With r2SCAN+rVV10 with HSE06 band edges, we obtain for Pnma GdAlO3(100) on R-3 ZnTiO3(10-14) (remark: 4f levels left out) a valence offset (film less substrate) of 0.38 eV and a conduction offset (film less substrate) of 2.45 eV.
Calculations on Si(001) covered by Ni₂Si, with Zr segregation with r2SCAN with HSE06 band edges (remark: this method failed its lab check) yield an electron barrier of 0.51 eV and a hole barrier of 0.61 eV.
Calculations on α-Ga₂O₃(0001) covered by YNi with r2SCAN with HSE06 band edges (remark: this method failed its lab check) yield an electron barrier of 0.05 eV and a hole barrier of 4.57 eV.
With r2SCAN with HSE06 band edges, we obtain for Si(001) covered by WSi₂, with Be segregation (remark: this method failed its lab check) an electron barrier of 0.58 eV and a hole barrier of 0.54 eV.